Computed values

[r2SCAN with spin-orbit coupling] monoclinic arsenic tritelluride: inversion energy by r2SCAN (negative if inverted) = 0.48 eV
[r2SCAN with spin-orbit coupling] WBSe (R-3m): inversion energy by r2SCAN (negative if inverted) = 0.75 eV